r2SCAN + one-dimensional multiphonon theory with HSE06 coupling run on α-quartz silica (P3221), P(Si)-P(Si) complex, spin magnetic moments of 1 and 0 μB in charge states -1 and -2, respectively, metastable in charge state -1 (remark: one charge is never the lowest (negative U); one vibration describes it poorly; the repulsion is overstated; such values missed their lab check badly, and real capture can be far faster) finished: σ_n(T = 300 K) for direct multiphonon capture of an electron at a defect of charge -1 = 2.4e-18 cm²